First-principles data

compound & case & functional & remark & ²H C_Q [MHz] & η (EFG) \\
\hline
amorphous InGaZnO4 & H atom (neighbours Zn at 1.72 Å (which has 4 O), Ga at 1.74 Å (4 O); nearest O at 2.67 and 2.70 Å) at an O vacancy holding one H (charge -1; as H on metal; the missing O was bonded to 2 Ga and 1 Zn; nearest metals Ga at 1.9 Å, Zn at 2.1 Å, Ga at 2.7 Å, Ga at 3.1 Å and Zn at 3.4 Å) & LAK on r²SCAN geometries & such values missed their lab check, which had only other elements; a learned potential made the glass; it may ionize in a larger cell; metals trap two of the electrons, and in HSE06 such forms are almost never as stable as charge +1 & 0.081 & 0.04 \\